{"formula": "R-3m SnSb2Te4(0001) on Fm-3m SrO(100)", "xc": "r2SCAN+rVV10", "work of separation [J/m²]": 0.344, "shortest distance across [Å]": 3.50, "interface dipole [eV]": 0.561}
{"formula": "Fm-3m Pt(111) deposited on I41/amd TiO2(101), coincidence cell 2", "xc": "r2SCAN+rVV10", "remark": "this method failed a lab check: work of separation", "work of separation [J/m²]": 0.839}
{"formula": "Fm-3m K2O(110) on I-42d CuInSe2(101)", "xc": "r2SCAN+rVV10 with HSE06 band edges", "valence offset (film less substrate) [eV]": -0.197, "conduction offset (film less substrate) [eV]": 2.28}
{"formula": "P42/mnm TiO2(110) on Pnma BiF3(010)", "xc": "r2SCAN+rVV10 with HSE06 band edges", "valence offset (film less substrate) [eV]": 1.91}
{"formula": "Pnnm NiSb2(010) on Pmc21 ScAlN2(100) [wurtzite (11-20)]", "xc": "r2SCAN+rVV10", "shortest distance across [Å]": 2.18, "interface dipole [eV]": 2.53}
{"formula": "P6/mmm MgB2(10-11) deposited on Fm-3m Co(110)", "xc": "r2SCAN+rVV10", "work of separation [J/m²]": 3.32, "shortest distance across [Å]": 1.93, "contact potential [eV]": -1.00}
{"formula": "MgAl2Se4 on ZrSe3", "xc": "r2SCAN+rVV10 with HSE06 band edges", "remark": "this method failed a lab check: barrier for holes", "hole barrier from the lower sheet into the upper [eV]": -0.428}
{"formula": "CsLaCdSe3", "sg": "Cmcm, #63", "xc": "DD-r2SCANH with spin-orbit coupling", "excess of the least direct gap over the band gap by DD-r2SCANH [eV]": 0.00}
{"formula": "Fm-3m LiBr(100) deposited on I4/mmm Tb2O2Te(101), coincidence cell 2", "xc": "r2SCAN+rVV10", "work of separation [J/m²]": 0.837, "shortest distance across [Å]": 1.86, "interface dipole [eV]": 1.18}
{"formula": "Fm-3m CaTe(100)/Fd-3m Si(110) interface, coincidence cell 4", "xc": "r2SCAN+rVV10 with HSE06 band edges", "valence offset (film less substrate) [eV]": -1.20, "conduction offset (film less substrate) [eV]": -0.295}
{"formula": "Fm-3m Ag(110) on I-42d MgSiAs2(101)", "xc": "r2SCAN+rVV10", "shortest distance across [Å]": 2.61, "interface dipole [eV]": -0.0759}
{"formula": "Fd-3m La2Sn2O7(100) on I4/mmm K2HgO2(001)", "xc": "r2SCAN+rVV10 with HSE06 band edges", "valence offset (film less substrate) [eV]": 0.219, "conduction offset (film less substrate) [eV]": 1.37}